Simulation summary

Compound  Space group  Method  Remark  Result
Li$_2$ZnAsS$_4$  I$\bar{4}$2m, No. 121  DFT (r2SCAN)  doubtful: the average over energy may be far from the value at the Fermi level itself, and can even change the other way  electronic density of states near the Fermi level (within about 0.2 eV) 0.375 states/eV per atom
AgAl$_3$P$_2$Te$_2$  P$\bar{4}$m2, No. 115  DFT-PBEsol  -  elastic stiffness c13 53.57 GPa; elastic stiffness c33 92.70 GPa; elastic stiffness c44 27.98 GPa; Poisson's ratio (Hill) 0.330; longitudinal sound speed in the polycrystalline material 4.856 km s⁻¹; polycrystalline shear wave velocity 2.446 km s⁻¹
Ag$_2$CdSiTe$_4$  I$\bar{4}$2m, No. 121  hybrid DFT (HSE06)  -  calculated electronic band gap 1.10 eV
intermetallic Ni$_3$PdIn$_8$  Pm$\bar{3}$m, No. 221  DFT (r2SCAN)  -  highest Γ-point phonon frequency of the simulation cell 189.6 1/cm; PdIn$_2$–NiIn$_2$ mixing energy (Fm$\bar{3}$m endmembers as reference) 2.509 meV atom⁻¹